First-principles data

When Bi$_2$TiO$_5$ (No. 36) (bands: hse06, direction: fastest, kelvin: 600, field: 100, length: 50) is calculated with ensemble Monte Carlo (on r2SCAN's valleys corrected by HSE06), the electron mobility along the field by Monte Carlo at 600 K is 21 cm²/(V s).